Computed values

La<sub>2</sub>AlSi (Amm2); optB88-vdW; computed VBM–CBM gap 0.0 eV
NdRu2CP (Cmcm); PBEsol+SOC; magnetization M 0.6 Bohr magnetons per atom
Sr<sub>6</sub>IrO (P-31m), uniaxial strain ε = +1.6% along [0001]; LDA+SOC; density of electronic states g(E) within roughly 0.2 eV on either side of the Fermi level 0.664 states/eV per atom; E<sub>strain</sub> 1.818 meV atom⁻¹; uniaxial stress σ (positive in tension) 0.988 GPa
ZnSc<sub>2</sub>SnO<sub>6</sub> (R3); HSE06+BSE (remark: doubtful: differences from other cells or methods may come from unequal k-meshes, smearings or other settings); index of refraction n for 589 nm light 2.115
ZrTe (P-6m2), -1.5% uniaxial strain along [1-100]; DFT-PBEsol; computed VBM–CBM gap 0.0 eV
Cd<sub>4</sub>ZnHgSe<sub>5</sub>Te (Cm), uniaxial strain ε = -1.5% along [001]; DFT (r2SCAN); cell volume per atom 29 Å³ per atom
WSi7C8 (P3m1); PET-OMat-S (machine-learned potential); heat of formation -0.1 eV atom⁻¹
AlGaP<sub>2</sub>Te<sub>4</sub>Se<sub>4</sub> (P1); DFT (r2SCAN); cell volume per atom 31 Å³ per atom